HSE06 hybrid DFT gives O on S's site in free-standing monolayer 1T-HfS2 (remark: not checked against measurements) a formation energy for q = 0, chemical potentials from O₂ gas and α-S of -2.32 eV.
r²SCAN+rVV10 predicts that Mn_Se in free-standing monolayer 2H-WSe₂ (remark: not checked against measurements) has a formation energy when neutral (from α-Mn and solid Se) of 2.93 eV.
rev-vdW-DF2 gives in-plane Mo_S + V_S pair in a suspended 2H-MoS₂ monolayer (remark: not checked against measurements) a formation energy in the neutral charge state (chemical potentials from bcc Mo and α-S) of 7.57 eV, an energy of formation when neutral, molybdenum-rich environment of 4.90 eV and an energy of formation when neutral, sulfur-rich environment of 10.25 eV.
rev-vdW-DF2 gives NH-substituted 1T-SnS₂ single layer, NH on the S sublattice, free-standing (remark: a lower bound, as the guest's own compounds aren't counted; not checked against measurements) a neutral formation energy, Sn-rich, with N from N₂ gas and H from H₂ gas of -0.21 eV and a neutral formation energy, S-rich, with N from N₂ gas and H from H₂ gas of 0.34 eV.
HSE06 hybrid DFT gives Ti adsorbed on free-standing single-layer 2H-MoSe₂ (remark: not checked against measurements) an E_f^0 referenced to hcp titanium of 1.92 eV.
r²SCAN+rVV10 predicts that Ti substituting for N in free-standing single-layer h-BN (remark: the same atoms are lower as another defect; depends on the cell's size; a lower bound, as the guest's own compounds aren't counted; not checked against measurements) has an E^f[D^0] at the B-rich limit, with hcp Ti as the Ti reservoir of 7.35 eV and an E^f[D^0] at the N-rich limit, with hcp Ti as the Ti reservoir of 10.04 eV.
r²SCAN+rVV10 gives interstitial Co inside the layer in free-standing monolayer 1T-PtSe2 (remark: depends on the cell's size; not checked against measurements) an E_f^0 referenced to hcp cobalt of 1.82 eV.
r²SCAN+rVV10 gives P_Te in free-standing monolayer 2H-MoTe₂ (remark: not checked against measurements) a formation energy when neutral (from black P and solid Te) of 0.61 eV.
rev-vdW-DF2 gives Au adatom on a freestanding InSe monolayer (remark: not checked against measurements) a ΔH_f(q = 0) vs fcc Au of 2.03 eV.
HSE06 hybrid DFT gives free-standing single layer of 1T-PtS₂ with one adsorbed potassium atom (remark: a hybrid suits the metal reservoir poorly; not checked against measurements) a zero-charge defect formation energy, bcc potassium metal reservoir of -1.19 eV.
r²SCAN+rVV10 predicts that Si_S in free-standing monolayer 2H-WS₂ (remark: not checked against measurements) has a formation energy when neutral (from diamond-structure Si and α-S) of 4.15 eV.